DFT-LDA predicts that CdPbS2 (P4/mmm) (remark: doubtful: it includes the strain energy of another functional's geometry) has an energy of mixing from PbS and CdS in the Fm-3m structure of 74.66 meV/atom.